CdZnCl4 (Pmn21) by r2SCAN+rVV10 → volume per atom 24 A^3/atom